Computed values

Formula	Symmetry	Method	Result
MgAu5Te	P4/mmm	r2SCAN	unscreened Drude plasma frequency ħω_p 6.50 eV; minimum unscreened plasma energy over polarizations 6.17 eV; Q_LSP (−ε′/ε″) at 633 nm 0.67; total solar absorptance of an opaque surface 28 %; visible light transmittance of a 10 nm film 29 %; hyperbolic spectral bandwidth Δ(ħω) 0.00 eV
Sn6PdCa2	Amm2	r2SCAN	unscreened Drude plasma frequency ħω_p 4.74 eV; minimum unscreened plasma energy over polarizations 2.30 eV; lowest plasmon excitation energy 12.96 eV; Q_LSP (−ε′/ε″) at 633 nm 0.21; total solar absorptance of an opaque surface 35 %; visible light transmittance of a 10 nm film 25 %
Ti8IrSi2	C2/m	r2SCAN	unscreened Drude plasma frequency ħω_p 2.09 eV; minimum unscreened plasma energy over polarizations 1.89 eV; lowest plasmon excitation energy 17.45 eV; total solar absorptance of an opaque surface 42 %; visible light transmittance of a 10 nm film 22 %; hyperbolic spectral bandwidth Δ(ħω) 0.00 eV
Ga2Pt9Zr	P4/mmm	r2SCAN	unscreened Drude plasma frequency ħω_p 3.51 eV; minimum unscreened plasma energy over polarizations 3.34 eV; total solar absorptance of an opaque surface 42 %; visible light transmittance of a 10 nm film 11 %; hyperbolic spectral bandwidth Δ(ħω) 0.00 eV; average interband ε₂ between 800 and 2500 nm 28
Sc5ZrGa6	Cmmm	r2SCAN	unscreened Drude plasma frequency ħω_p 3.48 eV; minimum unscreened plasma energy over polarizations 3.28 eV; lowest plasmon excitation energy 14.62 eV; Q_LSP (−ε′/ε″) at 633 nm 0.09; total solar absorptance of an opaque surface 41 %; visible light transmittance of a 10 nm film 19 %
Pt3RhMg4	P4/mmm	r2SCAN	unscreened Drude plasma frequency ħω_p 5.14 eV; minimum unscreened plasma energy over polarizations 4.82 eV; lowest plasmon excitation energy 15.64 eV; Q_LSP (−ε′/ε″) at 633 nm 0.93; total solar absorptance of an opaque surface 28 %; visible light transmittance of a 10 nm film 30 %
Sc2ZrNi4Si4	Immm	r2SCAN	unscreened Drude plasma frequency ħω_p 2.87 eV; minimum unscreened plasma energy over polarizations 2.31 eV; lowest plasmon excitation energy 17.87 eV; total solar absorptance of an opaque surface 48 %; visible light transmittance of a 10 nm film 24 %; hyperbolic spectral bandwidth Δ(ħω) 0.00 eV
NbTi2HfC4	P2/m	r2SCAN	unscreened Drude plasma frequency ħω_p 5.15 eV; minimum unscreened plasma energy over polarizations 5.05 eV; lowest plasmon excitation energy 22.70 eV; total solar absorptance of an opaque surface 52 %; visible light transmittance of a 10 nm film 27 %; hyperbolic spectral bandwidth Δ(ħω) 0.00 eV